r2SCAN+rVV10 run on β-Si3N4(0001) termination carrying 6.0 NH2 + 6.0 NH per nm², surface N atom (bonded to 2 H and Si, and to Hf of the adsorbate; donating an H bond to N; 0.1 Å above the adsorbate-free surface's top heavy atom; one of 3 alike) beside the adsorbed product of the step Hf-N-H* + AlCl3 → Hf-N-AlCl2* + HCl (earlier: HfCl4 binds at N-H and loses Cl as HCl, then NH3 replaces the grafted group's Cl with NH2, releasing HCl (three times)), coverage 0.67 × 10¹⁴ cm⁻² (remark: the product may have lower forms) finished: min. N-H bond distance = 1.01 Å, largest bonded N–H distance = 1.02 Å, N-Si bond distance = 1.76 Å, r(N_surf–Hf_ads) = 2.62 Å, H-to-acceptor separation in the H bond donated to nitrogen = 2.16 Å